Simulation summary

[PBEsol+SOC] AlPt2W in P4/mmm, No. 123: mean density of states in a window of roughly ±0.2 eV centred on EF = 0.671 states/eV per atom, mean Fermi velocity ⟨vF⟩ = 4.047 10⁵ m/s
[N12] AuZr in P4/mmm, No. 123, on the lattice of TiAu: mean density of states in a window of roughly ±0.2 eV centred on EF = 0.757 states/eV per atom, mean Fermi velocity ⟨vF⟩ = 6.601 10⁵ m/s, orientationally averaged unscreened plasma frequency = 7.904 eV, ωp (basal plane) = 8.284 eV, intraband plasma frequency ωp (E ∥ c) = 7.082 eV, direction-averaged ρλ = 5.855 10⁻¹⁶ Ω m²